Simulation summary

When Cl6CsVY [P312] is calculated with r²SCAN+U+rVV10, the cell volume per atom is 32.8 A^3/atom.
We ran r2SCAN on BiCo5La12 [Immm] and found that its cell volume per atom is 29.0 A^3/atom.
We ran r2SCAN on Ca6O14Tc3 [P3] and found that its cell volume per atom is 13.3 A^3/atom.
When Ag3InZn3 [P63/m] is calculated with r2SCAN, the cell volume per atom is 16.6 A^3/atom.
We ran r2SCAN on B2Mg5O10Sn [C2/m] and found that its cell volume per atom is 9.8 A^3/atom.
We ran r²SCAN+rVV10 on LiSe3TeTl [Cmcm] and found that its cell volume per atom is 25.0 A^3/atom.
We ran r²SCAN+U on CeK2O4Y [P2/m] and found that its cell volume per atom is 17.0 A^3/atom.
We ran r2SCAN on AlAuCuPd [F-43m] and found that its cell volume per atom is 14.3 A^3/atom.
When B6Ta2Yb [P6/mmm] is calculated with r2SCAN, the cell volume per atom is 9.7 A^3/atom.
We ran r2SCAN on Cr5MoW4 [P4/mmm] and found that its cell volume per atom is 13.6 A^3/atom.
We ran r2SCAN on Li6Po2Se [I4/mmm] and found that its cell volume per atom is 22.6 A^3/atom.
We ran r²SCAN+U+rVV10 on Cs4FeO3 [P-1] and found that its cell volume per atom is 25.9 A^3/atom.